First-principles data

[harmonic transition-state theory on optB88-vdW//rev-vdW-DF2] the reaction CH3C(O)CC(CH3)O* → CH3CCC(CH3)O* + O* on Al-terminated RuAl(100) (remark: the same calculation in rev-vdW-DF2 missed its lab check on barriers): log10 of the forward rate constant in s⁻¹ (200 °C) = 2.2, log10 of the forward rate constant in s⁻¹ (300 °C) = 4.0, log10 of the forward rate constant in s⁻¹ (400 °C) = 5.2, log10 of the backward rate constant in s⁻¹ (300 °C, per site at unit coverages) = 5.1
[harmonic transition-state theory on rev-vdW-DF2] reaction C2H4* → 2 CH2* on Si-terminated C54-TiSi2(111) (remark: this method missed its lab check on barriers): log10 of the forward rate constant in s⁻¹ (200 °C) = 0.6, log10 of the forward rate constant in s⁻¹ (300 °C) = 2.9, log10 of the forward rate constant in s⁻¹ (400 °C) = 4.5, log10 of the backward rate constant in s⁻¹ (300 °C, per site at unit coverages) = 4.4, log10 of the reaction probability per collision from the gas (300 °C) = -7.1
[harmonic transition-state theory on r2SCAN+rVV10//rev-vdW-DF2] the reaction Ru(cyclo[C(CH2CH2)CHCHCHCHCH])(CH2CHCHCH2)* → Ru(CH2CHCHCH2)* + cyclo[C(CH2CH2)CHCHCHCHCH]* on Ru(10-15) (remark: the same calculation in rev-vdW-DF2 missed its lab check on barriers; a bond is so stretched that an adsorbate may be little more than its pieces; the barrier may be too low, as DFT didn't follow the whole path): log10 of the forward rate constant in s⁻¹ (200 °C) = 10.5, log10 of the forward rate constant in s⁻¹ (300 °C) = 10.9, log10 of the forward rate constant in s⁻¹ (400 °C) = 11.2
[harmonic transition-state theory on rev-vdW-DF2] bond scission of adsorbed CH2C(O)CHCCH that gives CH2CCHCCH* and O* on molybdenum (110) (remark: this method missed its lab check on barriers): log10 of the forward rate constant in s⁻¹ (200 °C) = 6.0, log10 of the forward rate constant in s⁻¹ (300 °C) = 7.3, log10 of the forward rate constant in s⁻¹ (400 °C) = 8.2, log10 of the backward rate constant in s⁻¹ (300 °C, per site at unit coverages) = -5.7